Simulation summary

Formula; Space group; Case; Theory; Result
SrBi2O6; P-31m; at 9 GPa; HSE06+BSE; RI at 589 nm (incl. excitons) 2.251
Ru3Nb2HfN6; P312, No. 149; -; HSE06; theoretical electronic band gap 0.00 eV
Ta2Ba2O7; Imma, No. 74; -; HSE06; theoretical lowest direct band-gap energy E_dir 4.777 eV
HfSTe; R-3m, No. 166; -; HISS; theoretical lowest direct band-gap energy E_dir 1.424 eV
GaAl2N3; I-4m2; -4.5% uniaxial strain along [001], other dimensions held; PBEsol; static dielectric constant 8.6
ZnCuLaMg; Imm2, No. 44; -; HSE06; theoretical electronic band gap 0.00 eV
CuGeBiTe; R3m; -; SevenNet-0 (machine-learned potential); volume 29.8 Å³/atom
LiInRuH6; P312; -; DD-PBE0; theoretical electronic band gap 3.29 eV
AgY2NaSe4; P2/m, No. 10; -; PET-OMAD-S+D3(BJ) (machine-learned potential); "Voigt–Reuss–Hill shear modulus 26.00 GPa; Hill-averaged Young's modulus 67.76 GPa; Poisson's ratio νH in the Hill approximation 0.303; longitudinal acoustic velocity (polycrystalline average) 4.021 km/s; aggregate shear-wave velocity VS 2.137 km/s; elastic Debye temperature θD 250.8 K"
Pd3Zr3TiHf2Mg3; Cmm2, No. 35; -; r²SCAN+SOC; "average DOS within approximately ±0.4 eV of the Fermi level 0.573 states/eV per atom; enthalpy of mixing ΔH_mix from the P4mm end members MgHfZrPd and MgTiZrPd 6.763 meV atom⁻¹"
ZnSiN2; R3m, No. 160; at 3 GPa; LMBJ; theoretical electronic band gap 1.43 eV
Hg3Cd5S5Se3; P3m1; -; sX-LDA; theoretical lowest direct band-gap energy E_dir 0.541 eV